DFT results

Compound & Space group & Method & Result \\
\hline
Si3C & R3m & DFT (LDA) & density of states within about 0.2 eV of the Fermi level 0.200 states/eV per atom; mean Fermi velocity 7.797 10⁵ m/s \\
NaBrF6 & No. 148 & SevenNet-l3i5 (machine-learned potential) & formation energy -1.5 eV/atom \\